At the DD-PBE0 on HSE06 geometries level, a Mo interstitial in monoclinic HfO2 (charge -1, spin 1/2, about C1 symmetry, nucleus: Mo with 5 O at 2.12 to 2.36 Å and 3 Hf at 2.53 to 2.82 Å, part of the defect and with the most spin) (remark: not checked against measurements) shows a ⁹⁵Mo nuclear quadrupole coupling constant of 4.60 MHz.